| formula | space group | theory | E_form [eV per atom] |
|---|---|---|---|
| rhombohedral MgCdScGa3O8 | R3m, #160 | SevenNet-l3i5 (machine-learned potential) | -2.15 |
| trigonal MgCd2Hg3Se6 | P3m1, #156 | r2SCAN meta-GGA | -0.61 |
| trigonal TaTi2MoCN3 | P3m1, #156 | SevenNet-l3i5 (machine-learned potential) | -0.89 |
| YV2CoH6 | Amm2 | DFT-LDA | -0.31 |